First-principles data

| Formula | Space group | System | Theory | Mean distance to the nearest neighbour [Å] | Distance between the film's outermost nuclei [Å] | Shortest distance between two atoms [Å] |
|---|---|---|---|---|---|---|
| alpha-cristobalite silicon(IV) oxide | P43212 | (100)-oriented surface, 7.6 Å thick film | GGA-PBE | 1.638 | 4.627 | 1.632 |
| ordered Mg2Si0.5Ge0.5 | P4/mmm | (101)-oriented surface, 14.5 Å thick film | LDA | 2.691 | 12.34 | 2.649 |